crystal & space group & functional & remark & alloy formation enthalpy from the C2/c parent compounds LuFCl2 and YFCl2 [meV per atom] \\
\hline
monoclinic YLuF2Cl4 & #5 & HSE06 hybrid DFT & doubtful: it includes the strain energy of another functional's geometry & 0.295 \\